First-principles data

According to DFT (PBE), the Li3AuS2(010) surface in Ibam (5.6 Å thick film) has an electron affinity χ of 1.86 eV.
According to DFT (PBE), the α-quartz SiO2(0001) surface (9.1 Å thick film) has an electron affinity χ of 4.56 eV. When SiO2 (amorphous) is measured, the electron affinity is 0.9 eV (300 K, approximate).
At the DFT (PBEsol) level, the (11-20) surface of CdHgSTe in P3m1 (6.7 Å film) shows an electron affinity χ of 4.10 eV.
At the revPBE level, the CsNiCl3-type CsCdBr3(10-10) surface (6.8 Å thick film) shows an electron affinity χ of 2.11 eV.